According to PBEsol on HSE06 geometries, the N-vacancy pair (N_O–Vac_La) in hexagonal lanthanum(III) oxide (#164) (charge +1, spin 1/2, on the O site with 4 La at a mean 2.39 Å, about C1 symmetry, nucleus: La with 6 O at 2.34 to 2.56 Å and 1 N at 3.26 Å, 3.26 Å from the atom with the most spin) (remark: the isotropic part lacks core polarization) has an isotropic hyperfine constant a_iso of ¹³⁹La of -2.12 MHz and a lanthanum-139 axial hyperfine parameter b (with A∥ = a + 2b) of 1.22 MHz.